Calculations on Rh2SeSCl2 (space group Cm) with r2SCAN+rVV10 yield a mdh* of 2.8 mₑ, an effective density of states at the valence band edge at 300 K of 1.2e+20 per cm³ and a VB1–VB2 splitting of 0.34 eV. With r2SCAN+rVV10, we obtain for Tl3BiO3 (space group P21/m) a mdh* of 3.6 mₑ, an effective density of states at the valence band edge at 300 K of 1.7e+20 per cm³ and a VB1–VB2 splitting of 0.25 eV. Calculations on CuF₃ (space group C2/m) with r2SCAN+rVV10 yield a mdh* of 15 mₑ, an effective density of states at the valence band edge at 300 K of 1.5e+21 per cm³ and an energy separation to the next valence band of the same spin of 0.01 eV. With r2SCAN+rVV10, we obtain for VYS₄ (space group P1̄) a mdh* of 4.2 mₑ, an effective density of states at the valence band edge at 300 K of 2.2e+20 per cm³ and a VB1–VB2 splitting of 0.08 eV. With r2SCAN+rVV10, we obtain for C₁₈H₆Ag₂N₁₄ (space group P2₁/c) a mdh* of 11 mₑ, an effective density of states at the valence band edge at 300 K of 8.9e+20 per cm³ and a VB1–VB2 splitting of 0.00 eV. With r2SCAN+rVV10, we obtain for ZrSeS₂ (space group P2₁/m) a mdh* of 1.1 mₑ, an effective density of states at the valence band edge at 300 K of 2.9e+19 per cm³ and a VB1–VB2 splitting of 0.22 eV. Calculations on C₁₄H₁₆CdN₂O₆ (space group P2₁/c) with r2SCAN+rVV10 yield a mdh* of 4.1 mₑ, an effective density of states at the valence band edge at 300 K of 2.1e+20 per cm³ and a VB1–VB2 splitting of 0.02 eV. With r2SCAN+rVV10, we obtain for CH3O3PSn (space group P21/c) a mdh* of 6.5 mₑ, an effective density of states at the valence band edge at 300 K of 4.2e+20 per cm³ and a VB1–VB2 splitting of 0.00 eV. With r2SCAN+rVV10, we obtain for SnLiKS₂ (space group C2/m) a mdh* of 6.5 mₑ, an effective density of states at the valence band edge at 300 K of 4.2e+20 per cm³ and a VB1–VB2 splitting of 0.28 eV. Calculations on TiH₂P₂O₈ (space group P2₁/c) with r2SCAN+rVV10 yield a mdh* of 7.9 mₑ, an effective density of states at the valence band edge at 300 K of 5.5e+20 per cm³ and a VB1–VB2 splitting of 0.00 eV. Calculations on V₃OF₁₁ (space group P2₁) with r2SCAN+U+rVV10 yield a mdh* of 11 mₑ, an effective density of states at the valence band edge at 300 K of 9.3e+20 per cm³ and an energy separation to the next valence band of the same spin of 0.07 eV. Calculations on C₁₆H₁₂N₂O₅Pb (space group C2/c) with r2SCAN+rVV10 yield a mdh* of 4.6 mₑ, an effective density of states at the valence band edge at 300 K of 2.4e+20 per cm³ and a VB1–VB2 splitting of 0.01 eV. Calculations on Mn₂BrF₃ (space group P3̄m1) with r2SCAN+U+rVV10 yield a mdh* of 3.4 mₑ, an effective density of states at the valence band edge at 300 K of 1.5e+20 per cm³, an energy separation to the next valence band of the same spin of 0.00 eV and a splitting between the highest spin-up and highest spin-down valence states of 1.64 eV. Calculations on MnCuYTe₃ (space group Cmcm) with r2SCAN+rVV10 yield a mdh* of 1.6 mₑ, an effective density of states at the valence band edge at 300 K of 5.3e+19 per cm³ and an energy separation to the next valence band of the same spin of 0.01 eV. With r2SCAN+rVV10, we obtain for Pb2CdO2ICl (space group Cm) a mdh* of 1.7 mₑ, an effective density of states at the valence band edge at 300 K of 5.6e+19 per cm³ and a VB1–VB2 splitting of 0.20 eV. Calculations on IrPSeS₃ (space group C2/m) with r2SCAN+rVV10 yield a mdh* of 2.4 mₑ, an effective density of states at the valence band edge at 300 K of 9.3e+19 per cm³ and a VB1–VB2 splitting of 0.14 eV. With r2SCAN+rVV10, we obtain for C₁₀H₁₈CaCl₂N₂O₄ (space group P2₁/c) a mdh* of 12 mₑ, an effective density of states at the valence band edge at 300 K of 1.1e+21 per cm³ and a VB1–VB2 splitting of 0.00 eV. With r2SCAN+rVV10, we obtain for Nb₂PS₁₀ (space group P2₁2₁2) a mdh* of 6.1 mₑ, an effective density of states at the valence band edge at 300 K of 3.8e+20 per cm³ and a VB1–VB2 splitting of 0.00 eV. Calculations on ZrSeS (space group Pmn2₁) with r2SCAN+rVV10 yield a mdh* of 0.66 mₑ, an effective density of states at the valence band edge at 300 K of 1.3e+19 per cm³ and a VB1–VB2 splitting of 0.01 eV. With r2SCAN+rVV10, we obtain for AgTlTeO₃ (space group Iba2) a mdh* of 13 mₑ, an effective density of states at the valence band edge at 300 K of 1.1e+21 per cm³ and a VB1–VB2 splitting of 0.00 eV. Calculations on FeOBr (space group Pmmn) with r2SCAN+U+rVV10 yield a mdh* of 2.5 mₑ, an effective density of states at the valence band edge at 300 K of 9.9e+19 per cm³ and an energy separation to the next valence band of the same spin of 0.06 eV. With r2SCAN+rVV10, we obtain for SnGeO₃ (space group P2₁/c) a mdh* of 1.8 mₑ, an effective density of states at the valence band edge at 300 K of 6.2e+19 per cm³ and a VB1–VB2 splitting of 0.25 eV. With r2SCAN+rVV10, we obtain for PaHoSe₄ (space group C2/m) a mdh* of 0.79 mₑ, an effective density of states at the valence band edge at 300 K of 1.8e+19 per cm³ and a VB1–VB2 splitting of 0.69 eV. Calculations on V₂O₃F₃ (space group Cm) with r2SCAN+U+rVV10 yield a mdh* of 9.0 mₑ, an effective density of states at the valence band edge at 300 K of 6.8e+20 per cm³ and an energy separation to the next valence band of the same spin of 1.71 eV.